Calculated properties

compound & symmetry & system & functional & remark & result & experimental value \\
\hline
ZrCuSiAs-type LaZnAsO & - & - & r²SCAN & - & lattice contribution to the thermal conductivity at room temperature, maximized over direction (Boltzmann equation, r2SCAN functional) 7.61 W/(m·K); relative increase in r²SCAN κ_lat at room temperature on removing phonon-isotope scattering 0.73 % & - \\
Cu2SiTe2Se & #36 & - & r²SCAN & - & lattice contribution to the thermal conductivity at room temperature, maximized over direction (Boltzmann equation, r2SCAN functional) 5.17 W/(m·K) & - \\
Ca2AlPN4 & #11 & - & r²SCAN & - & lattice contribution to the thermal conductivity at room temperature, maximized over direction (Boltzmann equation, r2SCAN functional) 16.70 W/(m·K) & - \\
PbSnS2 & Pmc21 & - & r2SCAN+rVV10 & - & lattice contribution to the thermal conductivity at room temperature, maximized over direction (Boltzmann equation, r2SCAN functional) 2.28 W/(m·K) & - \\
Mg6Se5S & #12 & - & r²SCAN & - & lattice contribution to the thermal conductivity at room temperature, maximized over direction (Boltzmann equation, r2SCAN functional) 5.44 W/(m·K) & - \\
KSnAs & #186 & - & r2SCAN+rVV10 & - & lattice contribution to the thermal conductivity at room temperature, maximized over direction (Boltzmann equation, r2SCAN functional) 4.06 W/(m·K); isotope effect P = κ_pure/κ_nat − 1 on the lattice thermal conductivity at room temperature in vdW-corrected r2SCAN 1.55 % & - \\
CdZnTeS & #160 & - & r2SCAN+rVV10 & - & lattice contribution to the thermal conductivity at room temperature, maximized over direction (Boltzmann equation, r2SCAN functional) 11.26 W/(m·K) & - \\
SiSeS & #14 & - & r2SCAN+rVV10 & - & lattice contribution to the thermal conductivity at room temperature, maximized over direction (Boltzmann equation, r2SCAN functional) 6.89 W/(m·K) & - \\
AgCuHgSiTe4 & I-4 & - & r²SCAN & - & lattice contribution to the thermal conductivity at room temperature, maximized over direction (Boltzmann equation, r2SCAN functional) 1.27 W/(m·K) & - \\
Zn2GeSiN4 & #31 & - & r²SCAN & - & lattice contribution to the thermal conductivity at room temperature, maximized over direction (Boltzmann equation, r2SCAN functional) 63.62 W/(m·K) & - \\
Na2ZnPtO4 & #13 & temperature: 300 & r²SCAN & - & lattice contribution to the thermal conductivity at room temperature, maximized over direction (Boltzmann equation, r2SCAN functional) 9.56 W/(m·K); isotope-pure κph at room temperature, averaged over directions (BTE, r2SCAN) 6.52 W/(m·K); r2SCAN BTE 4ph share of heat-carrying phonon scattering at room temperature 7.1 %; phonon MFP at 50% of cumulative κL at room temperature from the Boltzmann transport equation with r2SCAN 28.9 nm; lattice thermal conductivity along the a axis at room temperature from the Boltzmann transport equation with r2SCAN 5.01 W/(m·K); b-axis κl at room temperature obtained by solving the BTE with the r²SCAN functional 5.49 W/(m·K) & - \\
MgIn2SnAs4 & #121 & - & r2SCAN+rVV10 & - & lattice contribution to the thermal conductivity at room temperature, maximized over direction (Boltzmann equation, r2SCAN functional) 12.61 W/(m·K) & - \\
Mg2SeS & R-3m & temperature: 300 & r2SCAN+rVV10 & - & lattice contribution to the thermal conductivity at room temperature, maximized over direction (Boltzmann equation, r2SCAN functional) 6.09 W/(m·K); isotope-pure κph at room temperature, averaged over directions (BTE, r2SCAN) 6.28 W/(m·K); r2SCAN BTE 4ph share of heat-carrying phonon scattering at room temperature 11.0 %; phonon MFP at 50% of cumulative κL at room temperature from the Boltzmann transport equation with r2SCAN 15.9 nm; lattice thermal conductivity along the a axis at room temperature from the Boltzmann transport equation with r2SCAN 6.09 W/(m·K); b-axis κl at room temperature obtained by solving the BTE with the r²SCAN functional 6.09 W/(m·K) & - \\
InSnO3 & #162 & - & r²SCAN & - & lattice contribution to the thermal conductivity at room temperature, maximized over direction (Boltzmann equation, r2SCAN functional) 24.79 W/(m·K) & - \\
kappa-Al2O3 & - & temperature: 300, grain: 20 & r²SCAN & - & lattice contribution to the thermal conductivity at room temperature, maximized over direction (Boltzmann equation, r2SCAN functional) 10.17 W/(m·K); isotope-pure κph at room temperature, averaged over directions (BTE, r2SCAN) 8.34 W/(m·K); r2SCAN BTE 4ph share of heat-carrying phonon scattering at room temperature 12.6 %; phonon MFP at 50% of cumulative κL at room temperature from the Boltzmann transport equation with r2SCAN 31.5 nm; lattice thermal conductivity along the a axis at room temperature from the Boltzmann transport equation with r2SCAN 10.17 W/(m·K); b-axis κl at room temperature obtained by solving the BTE with the r²SCAN functional 8.14 W/(m·K) & Al2O3 (corundum, R-3c): thermal conductivity = 0.3 W/(cm K) (in the basal plane, 298 K) \\
K2CuNbS4 & #70 & - & r2SCAN+rVV10 & - & lattice contribution to the thermal conductivity at room temperature, maximized over direction (Boltzmann equation, r2SCAN functional) 1.62 W/(m·K) & - \\
Ga2SiO4F2 & #62 & - & r²SCAN & - & lattice contribution to the thermal conductivity at room temperature, maximized over direction (Boltzmann equation, r2SCAN functional) 13.10 W/(m·K) & - \\
Zn3Se2S & #9 & - & r²SCAN & - & lattice contribution to the thermal conductivity at room temperature, maximized over direction (Boltzmann equation, r2SCAN functional) 15.68 W/(m·K) & - \\
MgHgSe2 & Pmn21 & - & r²SCAN & - & lattice contribution to the thermal conductivity at room temperature, maximized over direction (Boltzmann equation, r2SCAN functional) 1.17 W/(m·K) & - \\
Mg3CdS4 & P-43m & - & r²SCAN & - & lattice contribution to the thermal conductivity at room temperature, maximized over direction (Boltzmann equation, r2SCAN functional) 12.69 W/(m·K) & - \\
K2Pt3SnSe6 & #164 & - & r²SCAN & - & lattice contribution to the thermal conductivity at room temperature, maximized over direction (Boltzmann equation, r2SCAN functional) 2.34 W/(m·K) & - \\
Ag2CdSiS4 & Pmn21 & - & r²SCAN & - & lattice contribution to the thermal conductivity at room temperature, maximized over direction (Boltzmann equation, r2SCAN functional) 0.81 W/(m·K) & - \\
thiospinel CuPt2S4 & - & temperature: 300 & r²SCAN & without scattering by electrons; metallic, and in good metals electrons carry most of the heat; the lattice part leaves out scattering by electrons, so may be too high & lattice contribution to the thermal conductivity at room temperature, maximized over direction (Boltzmann equation, r2SCAN functional) 8.70 W/(m·K); isotope-pure κph at room temperature, averaged over directions (BTE, r2SCAN) 8.78 W/(m·K); lattice thermal conductivity along the a axis at room temperature from the Boltzmann transport equation with r2SCAN 8.70 W/(m·K); b-axis κl at room temperature obtained by solving the BTE with the r²SCAN functional 8.70 W/(m·K); lattice thermal conductivity along [001] at room temperature obtained by solving the BTE with r2SCAN force constants 8.70 W/(m·K) & - \\
Y2TeS2 & #164 & - & r2SCAN+rVV10 & - & lattice contribution to the thermal conductivity at room temperature, maximized over direction (Boltzmann equation, r2SCAN functional) 3.80 W/(m·K) & - \\
MgHg2Te3 & #9 & - & r2SCAN+rVV10 & - & lattice contribution to the thermal conductivity at room temperature, maximized over direction (Boltzmann equation, r2SCAN functional) 0.49 W/(m·K) & - \\
chalcopyrite BeGeP2 & - & - & r2SCAN+rVV10 & - & lattice contribution to the thermal conductivity at room temperature, maximized over direction (Boltzmann equation, r2SCAN functional) 68.85 W/(m·K) & - \\
CdGaON & #29 & - & r²SCAN & - & lattice contribution to the thermal conductivity at room temperature, maximized over direction (Boltzmann equation, r2SCAN functional) 16.84 W/(m·K) & - \\
α-ZnP2 & #96 & - & r²SCAN & - & lattice contribution to the thermal conductivity at room temperature, maximized over direction (Boltzmann equation, r2SCAN functional) 20.49 W/(m·K) & - \\
HgCd4S5 & #160 & - & r2SCAN+rVV10 & - & lattice contribution to the thermal conductivity at room temperature, maximized over direction (Boltzmann equation, r2SCAN functional) 2.30 W/(m·K) & - \\
Ag2BeSiS4 & #82 & - & r²SCAN & - & lattice contribution to the thermal conductivity at room temperature, maximized over direction (Boltzmann equation, r2SCAN functional) 1.50 W/(m·K) & - \\
Zn3BeS4 & I-42m & temperature: 300 & r²SCAN & - & lattice contribution to the thermal conductivity at room temperature, maximized over direction (Boltzmann equation, r2SCAN functional) 19.73 W/(m·K); isotope-pure κph at room temperature, averaged over directions (BTE, r2SCAN) 20.13 W/(m·K); r2SCAN BTE 4ph share of heat-carrying phonon scattering at room temperature 9.2 %; phonon MFP at 50% of cumulative κL at room temperature from the Boltzmann transport equation with r2SCAN 249.4 nm; lattice thermal conductivity along the a axis at room temperature from the Boltzmann transport equation with r2SCAN 18.52 W/(m·K); b-axis κl at room temperature obtained by solving the BTE with the r²SCAN functional 18.52 W/(m·K) & - \\
dolomite CaMg(CO3)2 & #148 & - & r²SCAN & - & lattice contribution to the thermal conductivity at room temperature, maximized over direction (Boltzmann equation, r2SCAN functional) 7.66 W/(m·K) & - \\